First-principles data

With HSE06, we obtain for SrCaMnTe3 (space group No. 63) a calculated least direct gap of 2.31 eV and a calculated band gap with spin-orbit coupling of 1.99 eV.

With r²SCAN+rVV10, we obtain for RbKCuAs (space group P21/m) an electron density of states mass of 0.49 m_e, an effective density of conduction states at 300 K of 8.6e+18 per cm³, a distance to the next conduction band of 0.23 eV, a hole mass of 4.4 m_e, a hole density of states mass of 5.7 m_e and an effective density of valence states at 300 K of 3.4e+20 per cm³.

Calculations on Mg2PtAg (space group No. 47) with r2SCAN yield a permittivity at 633 nm (ε1) of -15 and a permittivity at 633 nm (ε2) of 9.4.

Calculations on B2 ScIr (space group Pm-3m) with r2SCAN yield a wavelength (dip in reflectance) of 400 nm and a reflectance (dip in reflectance) of 27 %.

Calculations on LiAgZn2F8 (space group No. 65) with r²SCAN shifted to the HSE06 gap yield a refractive index at 589 nm (along a) of 2.15, a refractive index at 589 nm (along b) of 1.48 and a refractive index at 589 nm (along c) of 2.00.

Calculations on NbVMn2 (space group Fm-3m) with r2SCAN (remark: metallic, and in good metals electrons carry most of the heat) yield a bulk over shear modulus of 1.65, a longitudinal sound speed of 4.91 km/s, a transverse sound speed of 2.84 km/s, a mean sound speed of 3.15 km/s, a Debye temperature of 387 K and a minimum lattice thermal conductivity of 1.0 W/(m K).

Calculations on C16H20MnN10O4S2 (space group P-1) with r²SCAN+rVV10 yield a net magnetic moment of 0.09 μB/atom.

With r²SCAN+rVV10, we obtain for C2H9N9O (space group No. 2) an electron mass (along a) of 3.3 m_e and an electron mass (at 19° from the normal to the ab plane) of 34 m_e.